As dangling bond (backed by two Ga) with Se in place of the As near the interface of Al2O3 on As-terminated GaAs(001), 0.7 Å inside the GaAs from interface 1, where its top As-terminated (001) surface meets Al2O3
functional: DFT-r2SCAN
remark: one site in one model; one charge is only metastable; the carrier is trapped on other atoms nearby; the same calculation in HSE06 missed its lab check
defect transition level (+1/0) above EV of GaAs: -0.29 eV

V_Ga near the HfO2/GaAs(110) interface, distance into GaAs from interface 2 of 1.1 Å, interface 2 being the lower (110) face of GaAs against HfO2, neighbours 3 As + 1 O
functional: DFT-HSE06
remark: one site in one model; includes a wider rearrangement of the stack; the defect moves or rebonds away from this site; not converged with the cell's size; this method missed its lab check
defect transition level (-1/-3) above EV of GaAs: 0.92 eV
depth of the (-1/-3) level below the GaAs conduction band minimum: 0.33 eV
trap energy ET − EV for the -1/-3 transition, with respect to the a-HfO2 valence band: 4.03 eV
(-1/-3) charge transition level below the CBM of amorphous HfO2: 1.52 eV